| Compound | Functional | Binding energy of the intact adsorbate [eV] | Activation barrier for H transfer [eV] | Binding energy of the dissociated molecule [eV] | Stabilization of the dissociated state relative to the intact adsorbate [eV] |
|---|---|---|---|---|---|
| AsH₃ bound to a mixed Si–Ge dimer on the silicon (100) surface at an applied strain of +2% | PySCF (PBE-D3) | 0.752 | 0.328 | 2.27 | 1.52 |
| (CH₃)(SiH₃)PH bound to a mixed Si–Ge dimer on the silicon (100) surface at an applied strain of −1% | CCSD(T) embedded in MP2 | 1.53 | 0.724 | 2.59 | 1.06 |
| CF₃PH₂/Si(100) (Ge–Ge dimer site, strain ε = −2%) | PySCF (PBE-D3) | 0.745 | 0.469 | 1.98 | 1.24 |
| Ge(100) with AsH₃ adsorbed at a Ge–Ge surface dimer | CCSD(T) embedded in MP2 | 0.591 | 0.535 | 2.25 | 1.66 |
| CH3SH on a Ge–Ge dimer of Ge(100) at +1% strain | Serenity (CCSD(T)-in-PBE projector embedding) | 0.899 | 0.209 | 2.62 | 1.72 |